First-principles data

| crystal | method | shortest Au-Au distance [Å] |
|---|---|---|
| Σ3 (441)/(225)[1-10] asymmetric tilt grain boundary in fcc Au | r²SCAN | 2.79 |